DFT results

compound	symmetry	system	functional	remark	result
rhombohedral AlF$_3$	-	Ru replacing Al	DD-RSH-CAM	-	ZPL position for electron capture by a center of charge +1 9.13 eV; reorganisation energy λ for electron capture by a centre of charge +1 1.60 eV; mean phonon energy E$_{ph}$ for capture of an electron by the +1 charge state 93 meV; lower bound on the HR factor for electron capture at charge +1 17.2; classical NMP barrier (e⁻ capture, initial charge state +1) 8.86 eV; luminescence peak if a centre of charge +1 captures an electron radiatively 7.53 eV
monoclinic (P21/c) HfO$_2$ with Al on 3.12% and Gd on 3.12% of cation sites and compensating vacancies on 1.56% of O sites	-	zero stress, one Hf$_{30}$AlGdO$_{63}$ special quasirandom structure (SQS)	HSE06 hybrid DFT	not checked against measurements	average ion-clamped dielectric constant ε$_∞$ 4.21
first intermediate in H$_3$PO$_4$-induced Si–O bond rupture in water for a Si(OH)$_2$F–OSi(OH)$_3$ cluster representing SiO$_2$	-	3 further explicit waters, etchant at 1 mol/L, associative path; at this point: adduct	ωB97M-V/SMD//B3LYP-D4	-	Wiberg bond order between the central Si and the leaving O 0.66; IAO charge on the central Si atom 1.93 e; IAO charge on the leaving O -1.02 e
polar o-phase (Pca21) ZrO$_2$ (010) film with 6 layers of metal ions and vacuum on both sides	-	unpassivated surfaces, 1×2 lateral cell, c as the polar axis	HSE06 on r2SCAN+rVV10 geometries	not checked against measurements; the k-mesh can miss a band edge	electron affinity (E$_{vac}$ − bulk E$_C$), higher-E$_{vac}$ face 3.64 eV; bulk-referenced electron affinity (lower-vacuum-level side) 2.89 eV
gas-phase reaction YCp3(C2H4) → YCp3 + C2H4	-	-	PBE0-D3(BJ)	-	d$_{min}$(Y-C) to the leaving ligand in the reactant 3.137 angstrom; longest Y-C(leaving ligand) distance in the reactant geometry 3.176 angstrom; total Wiberg-Mayer bond order to the leaving ligand 0.19; Bader fragment charge of the leaving ligand before dissociation 0.00 e; non-ZPE-corrected dissociation energy to fragments in their unrelaxed geometries 42 kJ mol⁻¹
bond scission of adsorbed CH$_2$C(O)CHCC that gives CCCHCO* and CH$_2$* on the Si-terminated (111) surface of CoSi$_2$	-	-	rev-vdW-DF2	-	C–C distance at the transition state (breaking bond) 2.02 angstrom; magnitude of the imaginary vibrational wavenumber at the saddle point, slab kept rigid 209 1/cm; net Bader charge of the adsorbate at the transition state -3.10 e; ΔZPE‡ (forward) -0.11 eV
4H-SiC	-	N-P pair (N$_{\mathrm{C}}$–P$_{\mathrm{Si}}$), lowest-energy configuration for each charge state	HSE06 hybrid DFT	not checked against measurements	V$_{rel}$ (q = 0) 0.4 Å³; strain derivative of the formation energy in charge state 0 under tensile biaxial strain in the (001) plane -57 meV/%; lowest slope of formation energy vs. tensile strain among defect orientations, uniaxial stress along [100], charge 0 -60 meV/%; highest slope of formation energy vs. tensile strain among defect orientations, uniaxial stress along [100], charge 0 53 meV/%
near-interfacial N-DB (backed by 2 Si, H added) in the Si$_2$N$_2$O/Si(001) stack	-	distance from interface 2 into the amorphous Si$_2$N$_2$O: 4.7 Å	HSE06 hybrid DFT	one site in one model	net spin magnetic moment in charge state 0 0.00 μ_B
gas-phase dissociation ScCl2(SMe) → ScCl(SMe) + Cl	-	-	ωB97M-V//ωB97X-D3(BJ)	not checked against measurements; unsure, as CCSD(T) disagrees	ΔE$_{diss}$(0 K) 5.23 eV
WC	P-6m2	free-standing 1.77 nm thick (10-10) film, 14 atomic layers, unlike faces with the top one C-terminated, in a competing spin state with moments of up to 0.2 μB that sum to 0.1 μB	r2SCAN meta-GGA	magnetic here, unlike the bulk, perhaps spuriously; functionals differ widely on its moments	ΔE per 14-atom cell with respect to the magnetic configuration with moments of up to 0.2 μB totalling 0.18 μB -0.001 eV
Si dangling bond (backed by two Si and one O) with added OH near the interface of HfO2 on Si(001)	-	bottom interface Si(001)/HfO$_2$, no. 2, 0.6 Å on the Si side	HISS	one site in one model; the site was built around H, so may be tight; a lower structure may be missing; not checked against measurements	passivation reaction energy (negative if exothermic) exchanging atoms with O2 molecules and H2 molecules (Fermi level at mid-gap of Si) -5.11 eV; defect passivation energy with H$_2$O as the reactant and 1/2 H$_2$ as the byproduct (Fermi energy at the center of the silicon bandgap, negative if exothermic) -2.35 eV
a-InZnO (In:Zn = 5:1)	-	O atom (neighbours In at 2.15 Å (which has 5 O), In at 2.19 Å (5 O), In at 2.23 Å (5 O), In at 2.62 Å (5 O); 1.94 Å from the defect) at an O vacancy (charge 0; the missing O was bonded to 4 In; nearest metals In at 2.0 Å, In at 2.1 Å, In at 2.3 Å, In at 2.4 Å and In at 3.5 Å)	HSE06 on r2SCAN geometries	such values missed their lab check; a learned potential made the glass; it may ionize in a larger cell	C_Q(¹⁷O) -4.40 MHz; EFG tensor asymmetry 0.80
gaseous SO(OH)	-	name: hydroxooxosulfur	CCSD(T)//ωB97X-D3(BJ)	not checked against measurements	ionization energy without geometry relaxation 9.03 eV; adiabatic ionization energy 8.74 eV; VEA 0.57 eV; AEA 1.06 eV; vertical electron detachment energy of the anion 1.31 eV
gas-phase reaction Ta(NtBu)(OiPr)3 → Ta(NtBu)(OiPr)2 + OiPr	-	-	ωB97M(2)//PBE0-D3(BJ)	not checked against measurements	bond dissociation enthalpy, ΔH_298 488.5 kJ mol⁻¹
gaseous W(NH2)2	-	name: diamidotungsten	PBE0-D3(BJ)//ωB97X-D3(BJ)	the singlet is spin-contaminated, so the true gap may differ much; a ground state's spin is unsure	ΔE(quintet → singlet) excluding zero-point energy 0.55 eV
bare Mo(110)	-	reaction [C2H5O]* + MoO2Cl2 → Cl* + [C2H5O]MoO2Cl* at a full inhibitor layer of ethanol (bound by EtOH → C2H5O* + ½ H2; 5.9 per nm²), 1.54 nm² cell	rev-vdW-DF2//r2SCAN+rVV10	not checked against measurements; other bonds change too; the separated products may be too high	energy of the separated products relative to the separated reactants -0.55 eV